Computed values

Compound & Space group & Case & Method & Remark & Result & lab value \\
\hline
SnSTe & P3m1 & - & LDA & - & formation energy -0.23 eV per atom & - \\
WPtS4 & P2/m & - & rev-vdW-DF2 & - & density of states within about 0.2 eV of the Fermi level 0.476 states/eV per atom & - \\
anticotunnite Li2O & - & +1.5% axial strain along [001] at fixed cross-section & r2SCAN & - & computed band gap 6.58 eV & unstrained Li2O (Fm-3m): band gap 8.0 eV (single crystal) \\
CsPbSiO3F & P-6m2 & - & LAK & doubtful: it includes the strain energy of another functional's geometry & formation energy -2.30 eV per atom & - \\